DFT results

Q: What does DFT-r2SCAN give for Zr4WMn5 [P4/mmm] (on the lattice of Ti4WMn5)?
A: The density of states within about 0.2 eV of the Fermi energy is 0.629 states/eV per atom, the spin polarization P close to the Fermi level is -42.05 %, the modulus of rigidity (Hill average) is 98.78 GPa, the aggregate Young's modulus Y (VRH) is 265.8 GPa, the single-crystal elastic constant C11 is 494.7 GPa and the single-crystal elastic constant C12 is 194.3 GPa.